DFT results

We ran PBE0-D3(BJ)//ωB97X-D3(BJ) on the gas-phase dissociative electron attachment e⁻ + SiF3(OSiMe3) → SiF2(OSiMe3) + F⁻ (remark: not checked against measurements) and found that its minimum energy thermochemically required for the reaction at 0 K is 3.57 eV.
We ran PBE0-D3(BJ)//ωB97X-D3(BJ) on ion-pair production in the gas phase (e + BOF₂ → BOF⁺ + F⁻ + e) (remark: not checked against measurements) and found that its minimum energy thermochemically required for the reaction at 0 K is 12.89 eV.
When the formation of the CO⁺/RuH₂(CO)₂⁻ ion pair in electron collisions with free RuH₂(CO)₃ molecules is calculated with B2GP-PLYP-D3(BJ)//ωB97X-D3(BJ) (remark: not checked against measurements), the minimum energy thermochemically required for the reaction at 0 K is 14.16 eV.
When the gas-phase dissociative ionization e⁻ + GaMe(iBu) → GaMe⁺ + iBu + 2 e⁻ is calculated with r2SCAN-D4//ωB97X-D3(BJ) (remark: not checked against measurements), the minimum energy thermochemically required for the reaction at 0 K is 9.01 eV.